Simulation summary

Within DFT (r2SCAN), a cubic In3GaO6(332) slab (Ia-3) (2 O (out of In4O8) termination above O, half a plane of In2O2, 2 Ga, In2O (out of In2O2) and O, from the bulk band edges) is found to have an electron affinity χ of 4.9 eV.

Within r2SCAN with HSE06 band edges, F on O's site in Sr2RhTaO6 (I4/m) (site 8h at 0.22 0.29 0, in the growth that favours it most) (remark: further charges may be stable) is found to have a formation energy with the Fermi level at midgap of 1.48 eV.

Within r2SCAN with HSE06 band edges, chlorine substituting for sulfur (ClS) in trigonal AgScS2 (P-3m1) (remark: further charges may be stable) is found to have a trap level E_t − E_v (+/0) of 1.92 eV and a trap depth E_c − E_t (+/0) of 0.01 eV.

Within hybrid DFT (HSE06), a rhombohedral SrAl2O(BO3)2(01-12) slab (R-3c) (half a plane of O termination above half a plane of Sr, half a plane of O and B, from the bulk band edges) is found to have an ionization potential (IP) of 8.2 eV.

Within DD-RSH-CAM, O on Se's site in Ba2OSe (Pmn21) is found to have a trap level E_t − E_v (+/0) of 0.68 eV and a trap depth E_c − E_t (+/0) of 2.96 eV.

A silver interstitial (Ag_i) in delafossite AgScO2 was studied in hybrid DFT (HSE06), where its trap level E_t − E_v (+/0) equals 2.76 eV, its trap depth E_c − E_t (+/0) equals 0.76 eV, its trap level E_t − E_v (0/-) equals 3.03 eV and its trap depth E_c − E_t (0/-) equals 0.48 eV.

Within DFT (r2SCAN), the (001) surface of BaGeO3 (P212121) (ending in O over Ba, from the bulk band edges) is found to have an electron affinity χ of 1.4 eV.

Interstitial H in WOF4 (I4) was studied in r2SCAN+rVV10 with HSE06 band edges (remark: further charges may be stable), where its trap level E_t − E_v (+/0) equals 3.93 eV and its trap depth E_c − E_t (+/0) equals 2.35 eV.